DFT results

We ran r2SCAN with spin–orbit coupling on n-type conduction in Rb4Mg3H10 [Cmce] and found that its Seebeck coefficient (1e+18 cm⁻³ doping, 900 K) is -654 μV/K, its Seebeck coefficient (1e+19 cm⁻³ doping, 900 K) is -457 μV/K, its Seebeck coefficient (1e+20 cm⁻³ doping, 900 K) is -265 μV/K and its Seebeck coefficient (1e+21 cm⁻³ doping, 900 K) is -102 μV/K.
When SrAgScSe3 [P2_1/m] is calculated with r2SCAN with spin–orbit coupling (remark: The undoped crystal's own electrons and holes change the coefficient by 10 μV/K or more up to 10¹⁸ per cm³ at 900 K, and the second set's often at heavier doping and lower temperature too. Those values hang on the gap, and on giving electrons and holes the same relaxation time. r2SCAN usually makes a gap too narrow. HSE06 gives these bands a gap of 1.40 eV), the intrinsic thermopower at 600 K with a scattering rate proportional to the density of states is -238 μV/K and the intrinsic thermopower at 900 K with a scattering rate proportional to the density of states is -218 μV/K.